Simulation summary

Crystal, System, Functional, Remark, Result
wurtzite GaN, "defect pair of substitutional magnesium on the gallium site and substitutional zinc on the gallium site (Mg_Ga–Zn_Ga), lowest-energy structure taken separately for each charge", HSE06 hybrid DFT, not checked against measurements, "change in formation energy at a hydrostatic volume change of -1.5% (charge -1, Fermi level at the valence band top) 96 meV; change in formation energy at a hydrostatic volume change of +1.5% (charge -1, Fermi level at the valence band top) -100 meV; change in formation energy at -2% biaxial strain in the (001) plane (charge -1, Fermi level at the valence band top) 54 meV; change in formation energy at +2% biaxial strain in the (001) plane (charge -1, Fermi level at the valence band top) -266 meV; change in formation energy at -1% strain under uniaxial stress along [100] in the most favourable orientation (charge -1, Fermi level at the valence band top) -68 meV; change in formation energy at +1% strain under uniaxial stress along [100] in the most favourable orientation (charge -1, Fermi level at the valence band top) -80 meV"
diamond cubic Si, "defect pair of gold on a lattice site and gallium on a lattice site (Au_Si–Ga_Si), lowest-energy structure taken separately for each charge", HSE06 hybrid DFT, -, "change in formation energy at a hydrostatic volume change of -1.5% (charge -1, Fermi level at the valence band top) 62 meV; change in formation energy at a hydrostatic volume change of +1.5% (charge -1, Fermi level at the valence band top) -64 meV; change in formation energy at -2% biaxial strain in the (001) plane in the most favourable orientation (charge -1, Fermi level at the valence band top) -158 meV; change in formation energy at +2% biaxial strain in the (001) plane in the most favourable orientation (charge -1, Fermi level at the valence band top) -403 meV; change in formation energy at -1% strain under uniaxial stress along [110] in the most favourable orientation (charge -1, Fermi level at the valence band top) -114 meV; change in formation energy at +1% strain under uniaxial stress along [110] in the most favourable orientation (charge -1, Fermi level at the valence band top) -161 meV"